## TlPbSbBr₆ (space group #149)
r2SCAN meta-GGA results
direction-averaged hole mass mh (harmonic mean): 0.654 m_e

## Al₃B₄P₅As₂ (space group #44)
HSE06 hybrid DFT results
computed Eg: 0.56 eV